Task: estimate the rev-vdW-DF2 result for FeC6Ge2N6 (space group P-3) (remark: doubtful: the cell's symmetry or starting geometry may have kept it from a lower structure).
Answer: crystallographic density D_x 2.472 g/cc, lattice constant a 7.237 Å, unit-cell parameter c 5.290 Å and average of the 3 shortest interatomic distances from the Ge site 1.994 Å

Q: What does r²SCAN give for CuNi2Zr3 (space group Cmmm)?
A: The crystallographic density D_x is 7.568 g/cc, the mean nearest-neighbor separation is 2.706 Å, the lattice constant a is 4.443 Å, the lattice parameter b is 13.93 Å, the unit-cell parameter c is 3.222 Å and the average of the 8 shortest interatomic distances from the Ni site is 2.781 Å.

Q: What does PBEsol give for NaTe3 (space group C2/m)?
A: The crystallographic density D_x is 4.726 g/cc, the mean nearest-neighbor separation is 2.956 Å, the lattice constant a is 15.72 Å, the lattice parameter b is 5.770 Å, the unit-cell parameter c is 6.288 Å and the β (conventional cell) is 90.25 °.

Task: estimate the r²SCAN result for VCs2Cl5Br (space group I4mm).
Answer: crystallographic density D_x 3.421 g/cc, mean nearest-neighbor separation 2.640 Å, lattice constant a 7.349 Å, unit-cell parameter c 10.31 Å and average of the 12 shortest interatomic distances from the Cs site 3.674 Å